gaseous Ga(dmp)3, dmp: 3-dimethylaminopropyl by PBE0-D3(BJ) => dipole moment μ 0.38 D, HOMO energy level -5.92 eV, theoretical H-L gap 5.69 eV, zero-point energy (ZPE) 1323.3 kJ mol⁻¹, standard molar entropy at 298 K 684 J/(mol K), strongest IR band position (harmonic) 2972 cm^-1
gaseous HfF(NMe2)3, name: tris(dimethylamido)fluorohafnium by ωB97M-V without VV10//ωB97X-D3(BJ) => permanent dipole moment 2.03 D
isolated neutral K–Ca atom pair, lowest electronic state found, positive when Ca carries the partial positive charge by scalar-relativistic r²SCAN => dipole moment at a separation of 3 Å -4.46 D, dipole moment at a separation of 3.25 Å -2.16 D, dipole moment at a separation of 3.5 Å -2.50 D, dipole moment at a separation of 3.75 Å -2.72 D
isolated neutral Si–Hf atom pair, lowest electronic state found, positive when Hf carries the partial positive charge by scalar-relativistic r²SCAN => dipole moment at a separation of 0.25 Å 1.55 D, dipole moment at a separation of 0.3 Å 0.33 D, dipole moment at a separation of 0.35 Å -0.46 D, dipole moment at a separation of 0.4 Å -1.51 D, dipole moment at a separation of 0.45 Å 1.05 D, dipole moment at a separation of 0.5 Å 0.30 D
isolated neutral Si–Ar atom pair, lowest electronic state found, positive when Ar carries the partial positive charge by scalar-relativistic r²SCAN => dipole moment at a separation of 0.15 Å -2.64 D, dipole moment at a separation of 0.2 Å -1.42 D, dipole moment at a separation of 0.25 Å 0.73 D, dipole moment at a separation of 0.3 Å 0.98 D, dipole moment at a separation of 0.35 Å 0.74 D, dipole moment at a separation of 0.4 Å -0.78 D
gaseous Mo(MeCp)2, name: bis(methylcyclopentadienyl)molybdenum by ωB97M-V without VV10//ωB97X-D3(BJ) => permanent dipole moment 0.94 D
gaseous MgCl(OSiMe3) by PBE0-D3(BJ) => dipole moment μ 0.98 D, HOMO energy level -7.70 eV, theoretical H-L gap 6.16 eV, zero-point energy (ZPE) 305.7 kJ mol⁻¹, standard molar entropy at 298 K 437 J/(mol K), strongest IR band position (harmonic) 1086 cm^-1
gaseous MoCl(NH2)4 by PBE0-D3(BJ) => dipole moment μ 3.89 D, HOMO energy level -6.49 eV, theoretical H-L gap 4.20 eV, zero-point energy (ZPE) 273.9 kJ mol⁻¹, standard molar entropy at 298 K 412 J/(mol K), strongest IR band position (harmonic) 575 cm^-1
gaseous IrF2 by PBE0-D3(BJ) => dipole moment μ 0.00 D, HOMO energy level -7.79 eV, theoretical H-L gap 2.87 eV, zero-point energy (ZPE) 10.4 kJ mol⁻¹, standard molar entropy at 298 K 275 J/(mol K), strongest IR band position (harmonic) 700 cm^-1
gaseous ZrCp2Br2 by PBE0-D3(BJ) => dipole moment μ 4.87 D, HOMO energy level -6.87 eV, theoretical H-L gap 4.86 eV, zero-point energy (ZPE) 451.2 kJ mol⁻¹, standard molar entropy at 298 K 488 J/(mol K), strongest IR band position (harmonic) 832 cm^-1
gaseous AsI, name: arsenic monoiodide by ωB97M-V without VV10//ωB97X-D3(BJ) => permanent dipole moment 0.81 D
gaseous SH2 by PBE0-D3(BJ) => dipole moment μ 1.01 D, HOMO energy level -7.55 eV, theoretical H-L gap 7.19 eV, zero-point energy (ZPE) 39.9 kJ mol⁻¹, standard molar entropy at 298 K 206 J/(mol K)
gaseous Ti((CH3)3CNH)F3 by ωB97X-D3(BJ) => total dipole moment 3.75 D
gaseous MoCp(CO), name: carbonyl(cyclopentadienyl)molybdenum by ωB97M-V without VV10//ωB97X-D3(BJ) (remark: a ground state's spin is unsure) => permanent dipole moment 3.70 D
gaseous CuO2, name: copper dioxide by ωB97M-V without VV10//ωB97X-D3(BJ) (remark: a ground state's spin is unsure) => permanent dipole moment 0.01 D
isolated neutral Sc–I atom pair, lowest electronic state found, positive when I carries the partial positive charge by scalar-relativistic r²SCAN => dipole moment at a separation of 2 Å -1.53 D, dipole moment at a separation of 2.2 Å -2.94 D, dipole moment at a separation of 2.4 Å -3.34 D
gaseous GeCl3(iPr-amd), iPr-amd: N,N'-diisopropylacetamidinato by PBE0-D3(BJ) => dipole moment μ 7.12 D, HOMO energy level -7.00 eV, theoretical H-L gap 5.72 eV, zero-point energy (ZPE) 656.4 kJ mol⁻¹, standard molar entropy at 298 K 588 J/(mol K), strongest IR band position (harmonic) 1525 cm^-1
gaseous Ni(CH3N(CH3)CH2CH(CH2)O)(dmap), dmap: 1-dimethylamino-2-propoxide by ωB97X-D3(BJ) => total dipole moment 0.46 D
gaseous CuCl by PBE0-D3(BJ) => total dipole moment 4.89 D, HOMO energy level -7.52 eV, theoretical H-L gap 4.52 eV, zero-point energy (ZPE) 2.5 kJ mol⁻¹, standard molar entropy at 298 K 237 J/(mol K)
gaseous Al(C4H10NO)(tBu)2 (C4H10NO has SMILES CNCCC[O-]), from the crystal with space group Pbcn, 8 formula units per primitive cell, hypothetical packing copied from the Ga analogue by rev-vdW-DF2 => permanent dipole moment 5.45 D, mean Al-O bond length 1.755 Å, mean Al-C bond length 2.015 Å, mean Al-N bond length 2.068 Å
gaseous Hf(N(SiH3)2)(CH3)2Cp by ωB97X-D3(BJ) => total dipole moment 1.65 D
isolated neutral Ne–Rh atom pair, lowest electronic state found, positive when Rh carries the partial positive charge by scalar-relativistic r²SCAN => dipole moment at a separation of 0.5 Å 0.46 D, dipole moment at a separation of 0.6 Å 0.26 D, dipole moment at a separation of 0.7 Å -1.31 D, dipole moment at a separation of 0.8 Å -2.54 D, dipole moment at a separation of 0.9 Å -3.33 D, dipole moment at a separation of 1 Å -3.55 D
gaseous MoCp(CO)(NO) by ωB97X-V => total dipole moment 4.11 D
isolated neutral Nb–Au atom pair, lowest electronic state found, positive when Au carries the partial positive charge by scalar-relativistic r²SCAN => dipole moment at a separation of 0.35 Å -2.38 D, dipole moment at a separation of 0.4 Å -5.90 D, dipole moment at a separation of 0.45 Å -1.77 D, dipole moment at a separation of 0.5 Å -2.40 D, dipole moment at a separation of 0.6 Å -4.03 D, dipole moment at a separation of 0.7 Å -5.61 D